{"formula": "monoclinic As2Sb2SeTe5", "sg": "#6", "case": "2D form, 1L", "xc": "PBEsol+D3(BJ)", "remark": "doubtful", "ionization potential [eV]": 4.7}